First-principles data

LDA predicts that InPS<sub>2</sub>Se<sub>2</sub>(100) (C2) (8.8 Å thick) (remark: doubtful: it includes the strain energy of another functional's geometry) has a γ<sub>surf</sub> of 0.39 J/m².
GGA-PBEsol predicts that Mo<sub>5</sub>Nb<sub>6</sub>W(001) (Immm) (20.3 Å thick) has an average DOS within approximately ±0.2 eV of the Fermi level of 0.719 states/eV per atom.
r2SCAN+D3(BJ) predicts that the point defect V<sub>Se</sub> (q = 0) (site 1 of 2) in PtSeTe (C2/m) (simulation box of 36 atoms) has an average DOS within approximately ±0.4 eV of the Fermi level of 0.262 states/eV per atom.
PET-OMat-S (machine-learned potential) gives AgBiNi<sub>3</sub>Pd<sub>3</sub> (Amm2) a bulk modulus K of 141 GPa.